Simulation summary

Q: What does CCSD(T)//ωB97X-D3(BJ) give for the electron-induced heterolytic cleavage SbCl5 → SbCl4⁺ + Cl⁻ in the gas phase (remark: not checked against measurements)?
A: The thermochemical threshold energy at 0 K is 7.05 eV.

Task: estimate the HSE06-D3(BJ)//r2SCAN+rVV10 with a CCSD(T) cluster correction result for the etch step (*Si)(*SiH)2SiH + H2(g) → (*SiH)2SiH2 + *SiH (H2 breaking the Si-Si back bond) on (110)-oriented silicon in which every top surface atom carries one H atom (1.25 nm² surface cell) (remark: not checked against measurements).
Answer: adsorption energy before reaction (negative if bound) -0.05 eV and reaction energy (from the separated reactants to the product) 0.42 eV

Q: What does DFT-PBEsol give for B3-type AlN:Si with cation-site occupancies of 12.5% Si and 4.17% compensating vacancies (σ = 0, single SQS configuration, Al40Si6N48) (remark: not checked against measurements)?
A: The lattice constant a is 4.352 Å.

Q: What does r2SCAN on r2SCAN+rVV10 geometries give for a surface Si atom (bonded to 3 Co and 2 Si, and to N of the adsorbate; level with the adsorbate-free surface's top heavy atom; one of 2 alike) beside intact adsorbed SiH2(NMe2)2 on clean CoSi2(111) with the surface stacking sequence Si/Co/Si (θ = 0.91 nm⁻²) (remark: partly dissociated, with a bond stretched by over 18%)?
A: The Bader charge of Si (ground state) is 1.07 e and the Bader charge of Si (with the core hole, counting its charge) is 0.18 e.

Q: What does r2SCAN with a full core hole give for an O atom (neighbours Ga at 1.80 Å (which has 3 O), Zn at 2.20 Å (5 O), In at 2.22 Å (5 O), In at 2.40 Å (6 O); 2.51 Å from the defect) at an O vacancy (charge +2; the missing O was bonded to 2 In, 1 Ga and 1 Zn; nearest metals Ga at 2.2 Å, In at 2.3 Å, In at 2.6 Å, Zn at 3.7 Å and Zn at 3.7 Å) in low-density non-crystalline InGaZnO4 (mass density 5.53 g/cm³) (remark: such values missed their lab check; a learned potential made the glass; includes a lasting rearrangement of the glass)?
A: The shift of the onset of the O K-edge absorption (relative to the same atom without the defect) is -0.82 eV and the shift of the centroid of the O K-edge absorption (relative to the same atom without the defect) is -0.18 eV.

Q: What does LAK on r2SCAN geometries give for an O atom (bonded to 4 Zn; 3.56 Å from the defect) at an O vacancy (charge +2; the missing O was bonded to 1 Ga and 3 Zn; nearest metals Zn at 2.1 Å, Ga at 2.3 Å, Zn at 2.5 Å, Zn at 2.6 Å and Zn at 3.1 Å) in amorphous In-Ga-Zn oxide (In:Ga:Zn = 1:3:6) (remark: such values missed their lab check; a learned potential made the glass; includes a lasting rearrangement of the glass)?
A: The quadrupole coupling C_Q of ¹⁷O is 2.13 MHz.

Q: What does RPBE//PBE0-D3(BJ) give for the gas-phase reaction SiI3OCH(CH2N(CH3)2)(CH3) → SiI2OCH(CH2N(CH3)2)(CH3) + I?
A: The reaction enthalpy at 298 K is 210.8 kJ/mol.

Task: estimate the ωB97X-D3(BJ) result for gaseous IrMeCl3⁻ (singlet, anion of: trichloro(methyl)iridium) (remark: a ground state's spin is unsure).
Answer: zero-point energy 1.088 eV, lowest harmonic wavenumber 76 cm-1 and highest harmonic wavenumber 3154 cm-1

Q: What does r2SCAN+rVV10 give for the reaction Si-C + H2O → Si-OH + H-C of one molecule with one Si-C bond in H-free a-SiO_xC_y with 9 at.% C (cell composition Si42C10O64) (local environment of one typical 1.89 Å bond: 2 O and 2 C around the attacked Si, 4 Si around the leaving C, whose remaining bonds make 84°, 103° and 112° with that bond) (remark: not checked against measurements; the glass is a bond-switching model)?
A: The energy of the molecule beside the bond before it reacts (relative to the free gas and the empty glass) is 0.00 eV.

Task: estimate the HISS result for O-site N with added F close to the a-Al2O3/a-InGaZnO4 interface (6.5 Å from interface 1 on the amorphous InGaZnO4 side) (remark: one site in one model; a metastable level in HSE06; the glass itself may hold the carrier; includes a wider rearrangement of the stack; its depth differs with its charge; the same calculation in HSE06 missed its lab check).
Answer: transition level above valence band of amorphous InGaZnO4 (+3/+2) 3.35 eV

Task: estimate the scalar-relativistic r2SCAN result for the He–Xe pair (neutral atoms, isolated) (lowest-lying state found, rV(r)/(Z_1Z_2) in atomic units) (remark: this method missed its lab check on noble gases' repulsion below 80 eV).
Answer: screening function (2.4 Å apart) 0.000703, screening function (2.6 Å apart) 0.000387, screening function (2.8 Å apart) 0.000209, screening function (3 Å apart) 0.000112 and screening function (3.25 Å apart) 5.09e-05

Task: estimate the HSE06-D3(BJ)//r2SCAN+rVV10 with a ωB97M-V cluster correction result for the etch step (*C)3Si(OH) + HCl(g) → (*C)3SiCl + H2O(g) (HCl replacing OH) on (0001)-oriented 4H-SiC whose topmost Si atoms each carry one OH (0.98 nm² surface cell) (remark: not checked against measurements; on the hexagonally stacked one of this polytype's two terraces).
Answer: adsorption energy before reaction (negative if bound) -0.27 eV, reaction energy (from the separated reactants to the separated products) 0.38 eV, reaction energy (from the separated reactants to the adsorbed products, before desorption) -0.06 eV and desorption energy of the gaseous product 0.44 eV

Q: What does DFT-r2SCAN give for GaP (space group F-43m) (in tension along [111], other stresses relaxed)?
A: The distance between the Ga-P neighbours that the load stretches most (at 12.5% tensile strain) is 2.623 Å, the distance between the Ga-P neighbours that the load stretches most (at 15% tensile strain) is 2.710 Å and the distance between the Ga-P neighbours that the load stretches most (at 17.5% tensile strain) is 2.811 Å.

Q: What does DFT-r2SCAN give for Si on N's site next to interstitial H in beta-Si3N4 (space group P63/m) (charge 0, on the N site with 3 Si at 1.73 to 1.74 Å) (remark: such values missed their lab check; the frozen core may make Si's shifts 10 to 20% too large)?
A: The initial-state Si 2p binding-energy shift from the perfect crystal (one atom 0.7 Å from the defect's centre) is -3.43 eV, the initial-state Si 2p binding-energy shift from the perfect crystal (mean over 2 atoms 2.4 Å from the defect's centre, the lower in value of 2 sorts there) is -0.87 eV, the initial-state Si 2p binding-energy shift from the perfect crystal (one atom 2.4 Å from the defect's centre, the higher in value of 2 sorts there) is -0.54 eV, the initial-state Si 2p binding-energy shift from the perfect crystal (one atom 2.8 Å from the defect's centre) is 0.17 eV and the initial-state Si 2p binding-energy shift from the perfect crystal (one atom 3.7 Å from the defect's centre) is 0.08 eV.

Task: estimate the DFT-PBEsol result for Mg and V co-doped wurtzite AlN (16.7% and 8.33% of cation sites, respectively) (σ = 0, single SQS configuration, Al36Mg8V4N48).
Answer: longitudinal sound speed along c at open circuit 9.61 km/s

Task: estimate the ωB97X-D3(BJ) result for gaseous SBr⁻ (singlet, anion of: sulfur monobromide).
Answer: S-Br distance 2.232 Å

Q: What does transition-state theory on rev-vdW-DF2//r2SCAN+rVV10 give for the reaction GaCl3(g) + H* → GaCl2* + HCl(g) (exchange with a surface group; the molecule's Cl atom bonds to the surface group's H atom, and the rest of the molecule stays on the surface) at a surface Ga atom on GaN(0001):H (3/4 ML H, 1.05 nm² supercell) (remark: not checked against measurements; a lower path may exist)?
A: The log10 of the rate of crossing the barrier in s⁻¹ (from the gas at 1 Torr, per free site, 700 °C) is 1.1, the log10 of the rate of crossing the barrier in s⁻¹ (from the gas at 1 Torr, per free site, 900 °C) is 1.3, the log10 of the rate of crossing the barrier in s⁻¹ (from the gas at 1 Torr, per free site, 1100 °C) is 1.5, the log10 of the rate constant of crossing the barrier in s⁻¹ (from the adsorbed state, 700 °C) is 5.7, the log10 of the rate constant of crossing the barrier in s⁻¹ (from the adsorbed state, 900 °C) is 7.0 and the log10 of the rate constant of crossing the barrier in s⁻¹ (from the adsorbed state, 1100 °C) is 7.9.

Q: What does ωB97M-V/SMD//B3LYP-D4 give for the aqueous cleavage of the Si-O bond of Si(OSiH3)2(CH3)-OSiH3 (a cluster model of a low-k organosilicate) by F⁻ (3 further explicit waters, etchant at 1 mol/L, associative path) (remark: this method missed its lab check)?
A: The Gibbs energy barrier at 25 °C (largest rise from the reactants or any minimum reached first) is 79.4 kJ/mol, the log10 of the Eyring rate per bond in s⁻¹ (25 °C, 1 mol/L of etchant) is -1.1 and the log10 of the second-order Eyring rate constant per bond in L mol⁻¹ s⁻¹ (25 °C, dilute limit) is -1.1.

Q: What does DFT-r2SCAN give for 1/2[110](001) slip in calcium difluoride (CaF2) (space group Fm-3m, no. 225) (glide plane in the 1.36 Å interlayer gap) (remark: not checked against measurements)?
A: The unstable stacking fault energy (relaxed only along the normal) is 1177 mJ/m², the fraction of the slip at the energy's maximum (relaxed only along the normal) is 0.5 and the greatest restoring stress (relaxed only along the normal) is 8.61 GPa.

Q: What does HSE06 ΔSCF on r2SCAN+rVV10 geometries give for a surface O atom (bonded to 3 Al, and to Ga of the adsorbate; 2.0 Å below the adsorbate-free surface's top heavy atom) beside intact adsorbed GaMe3 on F-terminated amorphous Al2O3 (7.2 F nm⁻²) (θ = 0.90 nm⁻²) (remark: its lab check passed, but had no case like this; one small patch, and a learned potential made the glass; the surface is metastable, as it has a lower form; at best metastable, as a reacted form is lower; a bond of the surface opens)?
A: The core-level O 1s binding energy (from the vacuum level of the adsorbate-free surface, calibrated to one measured line) is 538.64 eV and the core-level O 1s binding-energy shift (relative to the substrate's own line) is 0.92 eV.

Task: estimate the r2SCAN+rVV10 result for (benzene)(1,3-cyclohexadiene)ruthenium adsorbed on amorphous SiO2 with 4.1 F per nm² (molecular adsorbate, areal density 0.69 nm⁻²) (remark: one small patch, and a learned potential made the glass; the surface is metastable, as it has a lower form).
Answer: deformation energy of the surface 0.02 eV, deformation energy of the adsorbate 0.01 eV, interaction energy of the deformed adsorbate and surface -0.70 eV and nonlocal dispersion term of the adsorption energy -0.56 eV

Q: What does HSE06-D3//r2SCAN+rVV10 give for atomic N adsorbed on Si0.5Ge0.5(100)-(2×1), with one H on each dimer atom (coverage 0.82 per nm², reacted: NH (with H from the surface, on Si)) (remark: not checked against measurements; one random arrangement of the alloy; other products may be lower)?
A: The reactive adsorption energy from the gas (negative if exothermic) is -4.67 eV.

Q: What does DFT-PBEsol give for randomly distributed Si_Mo substitutional defects in molybdenum (Mo) (space group Im-3m, no. 229) (3.0 for every 100 atomic sites of the perfect crystal)?
A: The density of states at the Fermi level is 0.56 states/(eV atom).

Task: estimate the PBE0-D3(BJ) result for gaseous As(CF3)Cl2.
Answer: As-C distance (centre to ligand) 2.036 Å, As-Cl distance (centre to ligand) 2.161 Å, intrinsic atomic orbital charge on the central As 0.69 e and Bader charge on the central As 1.25 e